DFT results

ScZrRuCo in P4mm (biaxially strained by +1.2% in the (100) plane) was studied in HSE, where its density of states within about 0.2 eV of the Fermi energy equals 0.246 states/eV per atom, its mean carrier speed at the Fermi energy equals 5.240 10⁵ m/s, its E_strained − E_unstrained equals 1.985 meV/atom and its mean biaxial stress (tension positive) equals 3.278 GPa.

InAlPSb in R3m (biaxially strained by -1.2% in the (0001) plane) was studied in vdW-DF-C09, where its density of states within about 0.2 eV of the Fermi energy equals 0.072 states/eV per atom.